First-principles data

| Compound | Case | Functional | Remark | Transition-state energy relative to that on the clean surface, both referenced to the gas phase [eV] |
|---|---|---|---|---|
| reaction Rh(MeCp)(chd)* → Rh(MeCp)* + chd* on Rh(111) precovered with 7.6 O per nm² | 1.57 nm² cell, chd: 1,3-cyclohexadiene | r2SCAN+rVV10//rev-vdW-DF2 | the same calculation in rev-vdW-DF2 missed its lab check on clean surfaces' barriers; the layer has a lower arrangement that the search missed; the search may have missed a lower arrangement of the layer; DFT didn't follow the whole path; the slab's lower magnetic state isn't used; it binds differently on the clean surface; the clean surface's value is doubtful | 0.02 |
| Si$_2$Cl$_6$* → 2 SiCl$_3$* over Si-precovered, Si-terminated NbSi$_2$(10$\bar{1}$2) at an extra Si density of 13.7 nm⁻² | slab area 1.53 × 10⁻¹⁴ cm² per cell | r2SCAN+rVV10//rev-vdW-DF2 | the same calculation in rev-vdW-DF2 missed its lab check on clean surfaces' barriers; the layer has a lower arrangement that the search missed; the clean surface's value is doubtful; DFT didn't follow the whole path; it binds differently on the clean surface | 0.43 |
| Ru(CO)$_4$* → Ru(CO)$_3$* + CO* on NH/Ru(0001) (NH precoverage = 7.9 nm⁻²) | slab area 1.02 × 10⁻¹⁴ cm² per cell | optB88-vdW//rev-vdW-DF2 | the same calculation in rev-vdW-DF2 missed its lab check on clean surfaces' barriers; the layer rearranges into a higher form than its reference, and a lower one may exist; the clean surface's value is doubtful; the top lies below the separated reactants or products | 0.56 |
| loss of one O atom from adsorbed N$_2$O to the Ir(111) surface, leaving N$_2$* and O*, at a chlorine precoverage of 7.8 atoms per nm² | slab area 1.03 × 10⁻¹⁴ cm² per cell | optB88-vdW//rev-vdW-DF2 | the same calculation in rev-vdW-DF2 missed its lab check on clean surfaces' barriers; the layer rearranges into a higher form than its reference, and a lower one may exist; the search may have missed a lower arrangement of the layer; it binds differently on the clean surface | 0.74 |
| reaction Ni(CH2CHCH2)(Cp)* → Ni(Cp)* + CH2CHCH2* on Ni-terminated δ-Ni2Si(100) (axes b < a < c) precovered with 13.4 Si per nm² | slab area 1.05 × 10⁻¹⁴ cm² per cell | RPBE//rev-vdW-DF2 | the surface itself rearranges; it binds differently on the clean surface; the clean surface's value is doubtful; the top lies below the separated reactants or products | 0.10 |
| the reaction SiH3CH3* → SiH2CH3* + H* on Si-terminated PtSi(011) (axes b < a < c) precovered with 5.1 F per nm² | 1.58 nm² cell | optB88-vdW//rev-vdW-DF2 | the same calculation in rev-vdW-DF2 missed its lab check on clean surfaces' barriers; it binds differently on the clean surface | -0.10 |
| WBr5(ads) → WBr4(ads) + Br(ads) on WSi2(112) (tetragonal, Si termination, Cl precoverage 6.4 nm⁻²) | A = 1.24 nm² | r2SCAN+rVV10//rev-vdW-DF2 | the same calculation in rev-vdW-DF2 missed its lab check on clean surfaces' barriers; the layer has a lower arrangement that the search missed; the surface itself rearranges; the layer rearranges into a higher form than its reference, and a lower one may exist; may include a further rebuilding of the surface; it binds differently on the clean surface | 3.07 |
| Al(CH$_3$)$_2$Cl* → Al(CH$_3$)$_2$* + Cl* step on Al-terminated Al$_3$Ti(110) at a CH$_3$CH(CH$_3$)O precoverage of 3.6 nm⁻² | slab area 1.4 × 10⁻¹⁴ cm² per cell | RPBE//rev-vdW-DF2 | the saddle has no imaginary mode on a rigid slab; the layer rearranges into a higher form than its reference, and a lower one may exist; it binds differently on the clean surface; the clean surface's value is doubtful | 1.62 |